{"compound": "hexagonal TiAl intermetallic", "space_group": "P-6m2, No. 187", "system": "at 8 GPa", "method": "MEAM (force field)", "remark": "without LO-TO splitting", "highest zone-center phonon [cm-1]": 475}
{"compound": "rhombohedral InGaZnO4 (indium gallium zinc oxide)", "space_group": "R3m, No. 160", "system": "biaxial ε∥ = -1%, (0001) plane", "method": "GGA-PBEsol", "energy relative to the unstrained cell [meV/atom]": 2.115, "mean in-plane stress, positive in tension [GPa]": -2.849}
{"compound": "YAl4BN6", "space_group": "P3m1", "method": "WC", "remark": "doubtful: it includes the strain energy of another functional's geometry", "formation energy [eV/atom]": -1.37}
{"compound": "PbSnS2 (lead tin sulfide)", "system": "sheet, biaxial strain ε∥ = -0.75%", "method": "RPBE", "hole mass (harmonic mean over directions) [m_e]": 0.304}
{"compound": "ordered NbS1.5Te0.5", "system": "sheet", "method": "GGA-PBE", "density of states within about 0.2 eV of the Fermi level [states/eV per atom]": 0.831}
{"compound": "orthorhombic Pb2HfSnO6 (lead hafnium tin oxide)", "space_group": "Pmm2, No. 25", "system": "biaxial ε∥ = +2.4%, (001) plane", "method": "GGA-PBEsol", "energy relative to the unstrained cell [meV/atom]": 13.08, "mean in-plane stress, positive in tension [GPa]": 6.369}
{"compound": "NiAs-type PtBi", "space_group": "P6_3/mmc, No. 194", "method": "GGA-PBEsol", "density of states within about 0.2 eV of the Fermi level [states/eV per atom]": 0.456, "mean Fermi velocity [10⁵ m/s]": 8.962}
{"compound": "trigonal ordered In0.5Al0.5N", "space_group": "P3m1, No. 156", "system": "biaxial ε∥ = -1.5%, (0001) plane", "method": "DFT-LDA", "lattice constant a [Å]": 3.234, "lattice constant c [Å]": 5.459, "density [g/cm³]": 5.703, "mean distance to the nearest neighbour [Å]": 1.930, "shortest distance from N to its first shell of neighbours [Å]": 1.850, "longest distance from N to its first shell of neighbours [Å]": 2.151}
{"compound": "tetragonal CaCuHfO4 (calcium copper hafnium oxide)", "space_group": "I4mm, No. 107", "method": "r²SCAN", "computed band gap [eV]": 0.00}
{"compound": "hexagonal FeNbSe4 (iron niobium selenide)", "space_group": "P-6m2, No. 187", "method": "r²SCAN", "density of states within about 0.2 eV of the Fermi level [states/eV per atom]": 0.595, "spin polarisation near the Fermi level [%]": 13.34, "largest spin moment on one atom [μB]": 2.475}
{"compound": "VNbO4", "space_group": "Cmmm", "system": "+3% biaxial strain in the (001) plane, other dimensions held", "method": "MACE-MPA-0 (machine-learned potential)", "energy relative to the unstrained cell [meV/atom]": 21.31, "mean in-plane stress, positive in tension [GPa]": 9.165}
{"compound": "monoclinic BaSnP2O8", "space_group": "C2/m, No. 12", "system": "-4.5% axial strain in the [010] direction", "method": "HSE", "computed smallest direct gap [eV]": 5.716, "measured": "unstrained BaSnP2O8 (C2/m): optical gap 3.65 eV (UV absorption edge, UV-Vis absorption)"}
{"compound": "tetragonal ordered Cs0.5Rb0.5H", "space_group": "P4/mmm, No. 123", "method": "GGA-PBE", "elastic constant C13 [GPa]": -2.24, "elastic constant C33 [GPa]": 42.15, "elastic constant C44 [GPa]": 2.37, "Poisson's ratio (Hill average)": 0.255, "longitudinal speed of sound in a polycrystal [km/s]": 2.545, "transverse speed of sound in a polycrystal [km/s]": 1.460}
{"compound": "hexagonal ordered ZnS0.5Se0.5", "space_group": "P6_3mc, No. 186", "method": "SevenNet-l3i5 (machine-learned potential)", "remark": "without LO-TO splitting", "highest zone-center phonon [cm-1]": 304}
{"compound": "monoclinic LiCrO2 (lithium chromium oxide)", "space_group": "C2/m, No. 12", "method": "GGA-PBEsol", "mean distance from the Li site to its 2 nearest neighbours [Å]": 2.059}
{"compound": "hexagonal Y2CrCoO6 (yttrium chromium cobalt oxide)", "space_group": "P-6m2, No. 187", "method": "r²SCAN", "density of states within about 0.2 eV of the Fermi level [states/eV per atom]": 0.530, "spin polarisation near the Fermi level [%]": -43.93, "largest spin moment on one atom [μB]": 2.834}
{"compound": "orthorhombic TiMoSi4 (titanium molybdenum silicide)", "space_group": "Amm2, No. 38", "system": "+0.8% axial strain in the [100] direction", "method": "GGA-PBEsol", "density of states within about 0.2 eV of the Fermi level [states/eV per atom]": 0.636, "energy relative to the unstrained cell [meV/atom]": 0.234, "uniaxial stress, positive in tension [GPa]": 0.698}
{"compound": "SrPd2As2", "space_group": "P4/mmm", "method": "GGA-PBE", "density [g/cm³]": 7.223, "mean distance to the nearest neighbour [Å]": 2.736, "lattice constant a [Å]": 4.326, "lattice constant c [Å]": 5.532, "mean distance from the Sr site to its 16 nearest neighbours [Å]": 3.428}
{"compound": "trigonal ordered ZnS0.625Se0.375", "space_group": "P3m1, No. 156", "system": "+1% axial strain in the [1-100] direction", "method": "GGA-PBEsol", "volume [Å³/atom]": 20.5}
{"compound": "rhombohedral Hf2CO", "space_group": "R-3m, No. 166", "method": "DFT-LDA", "volume [Å³/atom]": 11.7}
{"compound": "orthorhombic ordered W0.75Mo0.25O3", "space_group": "Pmm2, No. 25", "system": "under uniaxial strain of +2.4% in the [010] direction, other dimensions fixed", "method": "GGA-PBE", "remark": "doubtful", "hole mass (harmonic mean over directions) [m_e]": 1.728}
{"compound": "BaPbZr2O6", "space_group": "Cm", "method": "r²SCAN", "lattice constant a [Å]": 5.979, "lattice constant b [Å]": 5.912, "lattice constant c [Å]": 8.365, "density [g/cm³]": 6.997, "mean distance to the nearest neighbour [Å]": 2.160, "β of the conventional cell [°]": 90.14}
{"compound": "TlGaSeTe", "space_group": "P3m1", "method": "PET-OMat-S+D3(BJ) (machine-learned potential)", "volume [Å³/atom]": 30.1}
{"compound": "cubic FeAl intermetallic", "space_group": "Pm-3m, No. 221", "system": "biaxial ε∥ = +1.2%, (001) plane", "method": "GGA-PBE", "lowest optical phonon at the zone centre (negative if imaginary) [cm⁻¹]": 336.2}